First-principles data

When an N dangling bond (back-bonded to two Si atoms) with added Cl near the Si4O5N2/Si(001) interface (d_int = 4.5 Å (in a-Si4O5N2, from interface #2)) is calculated with DFT (r2SCAN) (remark: one site in one model; the site was built around H, so may be tight; a lower structure may be missing; not checked against measurements), the passivation reaction energy ΔE_r (products minus reactants, Cl2 molecules as the atom reservoir, E_F at mid-gap of Si) is -0.16 eV and the defect passivation energy with HCl as the reactant and 1/2 H2 as the byproduct (Fermi energy at the center of the silicon bandgap, negative if exothermic) is 0.81 eV.
We ran HISS on the Si_2Ge≡Ge• dangling bond with added Cl, near the SiO2/relaxed Si0.5Ge0.5(001) interface (1.4 Å from interface 1 on the Si0.5Ge0.5 side) (remark: one site in one model; the site was built around H, so may be tight; a lower structure may be missing; not checked against measurements) and found that its passivation energy referenced to molecular Cl2 (negative = exothermic, E_F at mid-gap of Si0.5Ge0.5) is -1.65 eV and its passivation reaction energy (negative if exothermic) from HCl, releasing 1/2 H2, Fermi level at mid-gap of Si0.5Ge0.5 is -0.63 eV.
We ran DFT (r2SCAN) on a Ge DB (O_3 back-bonds) with added Cl near the GeO2/Ge(001) interface (d_int = 3.6 Å (in a-GeO2, from interface #2)) (remark: one site in one model; a nearby site is lower; a lower state of another sort isn't counted; the site was built around H, so may be tight; a lower structure may be missing; not checked against measurements) and found that its passivation reaction energy ΔE_r (products minus reactants, Cl2 molecules as the atom reservoir, E_F at mid-gap of Ge) is -2.18 eV and its defect passivation energy with HCl as the reactant and 1/2 H2 as the byproduct (Fermi energy at the center of the germanium bandgap, negative if exothermic) is -1.22 eV.